D011 nickel trialuminide, partner: Mg(0001) / a learned potential, on a structure that it relaxed and DFT didn't / Wad on Mg(0001) (MLIP energies and geometry, not DFT-relaxed): 1.53 J m⁻² / wetting ratio with Mg(0001) from a machine-learned potential (structure relaxed with that potential, not with DFT): 1.19 / interface energy with Mg(0001) from a machine-learned potential (structure relaxed with that potential, not DFT): 0.68 J m⁻²